Calculated properties

Task: estimate the HSE06 result for substitutional chromium on the aluminum site (Cr_Al) in aluminum nitride (charge -1, spin 2, about C3v symmetry, nucleus: Al with 4 N at 1.85 to 1.91 Å, 3.08 Å from the atom with the most spin, mean of 3 alike).
Answer: e²qQ/h of ²⁷Al -2.08 MHz, nuclear quadrupole coupling asymmetry η 0.48, atomic spin population (Voronoi partitioning) 0.004 electrons, site-projected net spin of s character (PAW sphere) 0.001 electrons, spin-up minus spin-down p occupation in the atom's PAW sphere 0.001 electrons and atomic d spin population ρd (PAW sphere) 0.001 electrons

Q: What does PBEsol on HSE06 geometries give for substitutional technetium on the aluminum site (Tc_Al) in α-alumina [R-3c, No. 167] (charge +3, spin 1/2, about C1 symmetry, nucleus: Al with 6 O at 1.81 to 2.08 Å, 3.61 Å from the atom with the most spin)?
A: The e²qQ/h of ²⁷Al is 4.42 MHz and the atomic spin population (Voronoi partitioning) is 0.006 electrons.